First-principles data

With DFT-PBEsol, we obtain for IrMgKCl6 (space group P312) a compression modulus of 20 GPa.
Calculations on Ni3Pd3Fe2 (space group Pmmm) with SevenNet-l3i5 (machine-learned potential) yield a compression modulus of 170 GPa.
With PET-OMat-S (machine-learned potential), we obtain for InGa2NAs2 (space group P3m1) a compression modulus of 63 GPa.
Calculations on Mn3Co5 (space group Pmm2) with PET-OMat-S (machine-learned potential) yield a compression modulus of 90 GPa.
Calculations on Ga4P3N (space group Pm-3m) with DFT-r2SCAN yield a compression modulus of 112 GPa.
With DFT-HSE06, we obtain for Cd2MgSSe2 (space group Imm2) a compression modulus of 53 GPa.
With DFT-PBEsol, we obtain for AlIn2YN4 (space group P4/mmm) a compression modulus of 182 GPa.
Calculations on Ti2V2CN3 (space group Cmmm) with MACE-MPA-0 (machine-learned potential) yield a compression modulus of 278 GPa.